Simulation summary

Task: estimate the r2SCAN meta-GGA result for the Y–La complex (YCa–LaCa) in calcium difluoride [Fm-3m, cubic] (remark: the host may rearrange around La_Ca–Y_Ca(0)).
Answer: (0/+) donor level above the valence band 6.87 eV

Task: estimate the r2SCAN meta-GGA result for Zn20Ru2Y(111) [Fd-3m, cubic] (Y termination above 3 Zn).
Answer: work function Φ 3.78 eV